crystal & symmetry & functional & volume [Å³ per atom] \\
\hline
SnSi5 & C222 & GFN1-xTB (tight binding) & 23.3 \\